First-principles data

Compound  System  Method  Remark  Integrated molar absorption coefficient summed over their IR stretching bands (before the step, field normal to the surface) [km/mol]
H-saturated Si(100)-2×1 (two H per dimer, one on each Si)  those unreacted Si-H bonds that were held in place (7 per cell) around the step Si-H* + HfCl4 → Si-HfCl3* + HCl, 1.2 nm² cell  finite-field PBEsol  not checked against measurements; each bond is taken as a local mode  95